First-principles data

Q: What does r²SCAN give for ScTi3Co3Pd9 (space group P-3m1)?
A: The shear modulus G is 80 GPa and the elastic modulus (E) is 210 GPa.

Q: What does r2SCAN+rVV10 give for F16TiY4 (space group P-1, no. 2)?
A: The shear modulus G is 24.5 GPa and the elastic modulus (E) is 61.9 GPa.

Q: What does r²SCAN give for CaPdSn (space group Pnma, no. 62)?
A: The shear modulus G is 27 GPa and the elastic modulus (E) is 71 GPa.

Q: What does r²SCAN give for HfPt6Sc (space group R-3m, no. 166)?
A: The shear modulus G is 95 GPa and the elastic modulus (E) is 251 GPa.